Calculated properties

Co2P (space group Pnma), (001) surface, 9.8 Å film | PET-OMat-S (machine-learned potential) | surface energy 1.82 J/m²
rock-salt AgCl (001), 11.2 Å film | RPBE (remark: doubtful: it includes the strain energy of another functional's geometry) | surface energy -0.01 J/m²
MgZnTe2 (space group P3m1), (11-20) surface, 4.4 Å film | DFT-PBEsol | surface energy 0.28 J/m²
ZrTi2N3 (space group Immm), (010) surface, 8.8 Å film | DFT-PBE | surface energy 1.28 J/m²
CoNi2Si6 (space group Immm), (001) surface, 17.0 Å film | RPBE (remark: doubtful: it includes the strain energy of another functional's geometry) | surface energy 1.13 J/m²
WMoN2 (space group Imm2), (100) surface, 5.7 Å film | DFT-PBEsol (remark: doubtful: it includes the strain energy of another functional's geometry) | surface energy 2.31 J/m²
Ge₂Sb₂Te₅ (010) (space group Cm), 9.2 Å film | PET-MAD-S 1.6 (machine-learned potential) | surface energy 0.21 J/m²
TiAl (100) (space group P4/nmm), 8.4 Å film | DFT-PBEsol | surface energy 1.65 J/m²
Na₂SO₄-V (010), 4.8 Å film | DFT (LDA) | surface energy 0.40 J/m²
HfTa₂O₆ (11-20) (space group P-3m1), 7.2 Å film | MACE-MPA-0 (machine-learned potential) | surface energy 0.36 J/m²
Na₂PdAs₂ (100) (space group Cmcm), 9.0 Å film | PET-MAD-S 1.6+D3(BJ) (machine-learned potential) | surface energy 0.63 J/m²
SrCaTi₂O₆ (100) (space group I-42m), 5.4 Å film | PET-MAD-S 1.6 (machine-learned potential) | surface energy 1.03 J/m²
θ-TaN (11-20) (space group P-6m2), 8.8 Å film | DFT-PBE (remark: doubtful: it includes the strain energy of another functional's geometry) | surface energy 3.18 J/m²
WC-type MoC (11-20), 5.8 Å film | PET-OMAD-S (machine-learned potential) | surface energy 3.56 J/m²
PtNiAl₂ (100) (space group I4/mmm), 4.1 Å film | DFT (LDA) (remark: doubtful: it includes the strain energy of another functional's geometry) | surface energy 1.94 J/m²
PtPd5Si3 (space group Amm2), (010) surface, 16.7 Å film | DFT-PBEsol | surface energy 1.73 J/m²
AlBN₂ (11-20) (space group P3m1), 4.3 Å film | DFT (LDA) (remark: doubtful: it includes the strain energy of another functional's geometry) | surface energy 1.79 J/m²
Al₃P₂As (100) (space group Imm2), 7.8 Å film | SevenNet-0 (machine-learned potential) | surface energy 0.74 J/m²
TaNbRu₂ (110) (space group P4/mmm), 6.4 Å film | DFT (LDA) (remark: doubtful: it includes the strain energy of another functional's geometry) | surface energy 2.93 J/m²
α-cristobalite SiO2 (space group P43212), (001) surface, 5.2 Å film | DFT (LDA) | surface energy 2.29 J/m²; vs measured: SiO2 (amorphous): mean surface energy = 0.259 J/m² (296 K, surface in air, HF solution calorimetry)
CsTlI₂ (10-10) (space group P-3m1), 13.5 Å film | DFT-PBEsol (remark: doubtful: it includes the strain energy of another functional's geometry) | surface energy 0.09 J/m²
B1 ZrC (001), 11.7 Å film | MACE-MPA-0 (machine-learned potential) | surface energy 2.08 J/m²; vs measured: ZrC (Fm-3m): mean surface energy = 0.9 J/m²
Pt₂Al₉ (001) (space group P2₁/c), 4.4 Å film | PET-OMat-S (machine-learned potential) | surface energy 1.24 J/m²
W4Mo3 (space group I4/mmm), (001) surface, 11.0 Å film | DFT (r2SCAN) | surface energy 4.33 J/m²